Computed values

| compound | space group | functional | bulk modulus [GPa] |
|---|---|---|---|
| MnGaF5 | C2/c | r2SCAN | 88 |
| Ag3 Al1 Mg4 | Im-3m, no. 229 | r2SCAN | 67 |
| In1 N3 Y4 | P63/mmc, no. 194 | r2SCAN | 118 |
| As7 Au1 Mn6 O24 | P21/m, no. 11 | r2SCAN+U | 79 |
| B5 Ba3 O14 P1 Zn1 | Pmn21, no. 31 | r2SCAN | 81 |
| Ge2 Si1 Sn1 | I-42d, no. 122 | r2SCAN+rVV10 | 71 |
| As4 Ge1 Sr4 | P-43n, no. 218 | r2SCAN+rVV10 | 48 |
| Br4 Cl1 K5 | R-3m, no. 166 | r2SCAN+rVV10 | 18 |
| monoclinic Sr2CdWO6 | - | r2SCAN+U | 136 |
| Fe3Ni | Cmmm | r2SCAN | 182 |
| Ag2 Au1 Ca1 | I4/mmm, no. 139 | r2SCAN | 73 |
| La2ScSi2 | P4/mbm | r2SCAN | 71 |
| Ga4SiS4 | Pa-3 | r2SCAN | 46 |
| As3 Sn4 | R-3m, no. 166 | r2SCAN+rVV10 | 55 |
| As1 O8 Pr2 V1 | I-4m2, no. 119 | r2SCAN | 124 |
| Ge1 In2 Mg1 N4 | Pmn21, no. 31 | r2SCAN+rVV10 | 152 |
| B2 Cr1 O6 Y1 | R-3, no. 148 | r2SCAN+U+rVV10 | 181 |
| P4 Sc5 Se1 | I4/m, no. 87 | r2SCAN | 101 |
| Pd8Sb3 | R-3c | r2SCAN | 146 |
| Fe1 Ge53 | F-43m, no. 216 | r2SCAN | 70 |
| S2 Sb1 Y4 | Cmcm, no. 63 | r2SCAN | 81 |
| Cu1 In1 Ti1 | Cmcm, no. 63 | r2SCAN | 110 |
| Cs2 F6 Sn1 | P-3m1, no. 164 | r2SCAN | 25 |
| Cu2 Se1 Te2 | P-1, no. 2 | r2SCAN | 37 |